Calculated properties

According to DFT-r2SCAN, Cu2 Hf1 S2 Se1(001) surface in C2/m (13.3 Å slab) has an electron affinity of 3.8 eV.
According to vdW-DF3-opt2, ordered GeSe0.5Te0.5(010) surface in Cm (4.0 Å slab) has an electron affinity of 4.3 eV.
At the DFT-PBEsol level, Se1 Te1 Tl1 Y1(11-20) surface in P-6m2 (6.3 Å slab) shows an electron affinity of 3.3 eV.
At the r2SCAN+D3(BJ)-ATM level, the (100) surface of BaCaCdSb2 in Cmc21 (9.4 Å film) shows an electron affinity of 2.8 eV.
According to DFT-PBEsol, Bi1 Ca1 Li1(100) surface in Pnma (11.5 Å slab) has an electron affinity of 3.0 eV.
According to DFT-r2SCAN, the (11-20) surface of YAgSe2 in P-3m1 (4.0 Å film) has an electron affinity of 3.8 eV.
According to DFT-HSE06, Ba1 I1 Te1(010) surface in Immm (9.7 Å slab) has an electron affinity of 3.2 eV.
At the DFT-HSE06 level, the (100) surface of RbTl2F7 in Cmmm (6.9 Å film) shows an electron affinity of 5.6 eV.
At the DFT-HSE06 level, Cs2 S4 Sr1 Zn2(010) surface in C2/m (8.1 Å slab) shows an electron affinity of 2.2 eV.
At the rVV10 level, a 2D slab of Se4 Te1 Zr1 in C2/m (2 ML) shows an electron affinity of 5.0 eV.
According to HSE06+D3, a 2D slab of In1 S1 in R-3m (1L) has an electron affinity of 4.2 eV.
At the r2SCAN+D3(BJ)-ATM level, the (100) surface of Rb2VCl3F in Immm (8.4 Å film) (remark: not the ground state) shows an electron affinity of 1.5 eV.
At the HISS level, Cd1 S2 Sn1(11-20) surface in P63mc (10.2 Å slab) shows an electron affinity of 3.5 eV.
At the DFT-r2SCAN level, ordered Cs0.5K0.5NaTe(10-10) surface in P-3m1 (4.6 Å slab) shows an electron affinity of 1.9 eV.
According to DFT-HSE06, ordered Si0.5Ge0.5(100) surface in C2 (H-passivated thin film, t = 3.5 Å) has an electron affinity of 2.2 eV.
At the r2SCAN+D3(BJ)-ATM level, a sheet of AsSe2 shows an electron affinity of 4.1 eV.
According to vdW-DF-cx, F4 Li1 Y1(001) surface in I41/a (8.0 Å slab) has an electron affinity of 1.5 eV.
According to HSE12s, a 2D slab of ordered MoSe1.5Te0.5 in P2/m (1L) (remark: doubtful) has an electron affinity of 4.0 eV.
At the SCAN+rVV10 level, Cs1 H4 K1 Pd1(100) surface in I-4m2 (15.2 Å slab) shows an electron affinity of 1.8 eV.
According to DFT-PBEsol, the (001) surface of CsAu2F7 in C2/c (12.6 Å film) has an electron affinity of 5.8 eV.
According to DFT-HSE06, the (11-20) surface of CaCu2S2 in P-3m1 (3.8 Å film) has an electron affinity of 2.3 eV.
At the rev-vdW-DF2 level, a sheet of Re2SeTe3 in P-1 (1 layer) shows an electron affinity of 3.8 eV.
At the DFT-PBEsol level, the (100) surface of GaAlP2 in C2/m (19.3 Å film) shows an electron affinity of 4.1 eV.
According to DFT-r2SCAN, the (010) surface of ScAgSe2 in P212121 (9.8 Å film) has an electron affinity of 4.3 eV.